TaFeRuAl (F$\bar{4}$3m)
functional: r2SCAN meta-GGA
bulk modulus: 247 GPa

CsPmSiO$_4$ (P2$_1$/m)
functional: r2SCAN meta-GGA
nearest neighbours (Si–O): 1.62 Å
nearest neighbours (Pm–O): 2.35 Å
nearest neighbours (Cs–O): 3.04 Å

LaMg$_2$Pt (Cmcm)
functional: r2SCAN meta-GGA
states at Fermi level with spin-orbit coupling: 0.49 per eV per atom
cohesive energy with spin-orbit coupling: 3.84 eV/atom

strontium nitride fluoride (Sr$_2$NF) (R3m)
functional: r2SCAN meta-GGA
distance to the next valence band: 0.06 eV

BaZnVF$_7$ (P2$_1$/c)
functional: r2SCAN+U
electron mass (at 11° from c): 38 m_e

RbMgVBr$_6$ (C2)
functional: r2SCAN+U+rVV10 shifted to the HSE06 gap
calculated onset above band gap: 0.08 eV
onset of direct absorption at 10 per μm: 4.11 eV
direct absorption at 589 nm: 0.00 per μm
efficiency of an ideal solar cell 0.5 μm thick by direct absorption: 6.2 %

Sc3AlGe2 (Immm)
functional: r2SCAN meta-GGA
interband ε2 (3 eV): 14
interband ε2 (5 eV): 10

AgZnRuF$_6$ (P$\bar{3}$1c)
functional: r2SCAN meta-GGA
electron mass (in the ab plane): 7.8 m_e

Ba2SrRuO6 (Fm-3m)
functional: r2SCAN meta-GGA
states at the Fermi level per eV per atom of its element (Ba 5d): 0.14
states at the Fermi level per eV per atom of its element (Sr 4d): 0.064
states at the Fermi level per eV per atom of its element (Ru 4d): 2.50
states at the Fermi level per eV per atom of its element (O 2p): 0.56

C6H10CuN8O6 (P-1)
functional: r2SCAN+rVV10
electrons per atom (filled shells, Cu 3d): 9.3
band centre from the valence band top (filled shells, Cu 3d): -2.35 eV
electrons per atom (filled shells, C 2p): 1.5
band centre from the valence band top (filled shells, C 2p): -7.26 eV
electrons per atom (filled shells, O 2p): 4.6
band centre from the valence band top (filled shells, O 2p): -3.95 eV

LiMgIrH6 (P-43m)
functional: r2SCAN meta-GGA
volume: 8.1 Å³/atom

VMo$_2$CoP$_4$ (P$\bar{3}$m1)
functional: r2SCAN meta-GGA
volume: 13.6 Å³/atom

C32H32N2O2 (P-1)
functional: r2SCAN+rVV10
elastic constant (C44): 8.5 GPa
elastic constant (C55): 2.9 GPa
elastic constant (C66): 18.5 GPa
elastic constant (C14): -2.3 GPa
elastic constant (C15): 0.0 GPa
elastic constant (C16): 2.0 GPa

Cu$_7$Sn (Fm$\bar{3}$m)
functional: r2SCAN meta-GGA
absorption of a small sphere in water (400 to 700 nm): 22 μm²/μm³
absorption of a small sphere in water (700 to 1350 nm): 2.0 μm²/μm³

Ba4BiP2 (I-42d)
functional: r2SCAN+rVV10
field gradient Vzz (Ba): -7.21 ×10²¹ V/m²
field gradient's asymmetry (Ba): 0.73
quadrupole coupling size (Ba): 41.1 MHz
highest NQR line (Ba): 22.3 MHz
field gradient Vzz (Bi): 1.03 ×10²¹ V/m²
field gradient's asymmetry (Bi): 0.00

CuAu$_3$Al$_2$ (C2/m)
functional: r2SCAN meta-GGA
interband ε2 (3 eV): 13
interband ε2 (5 eV): 5.7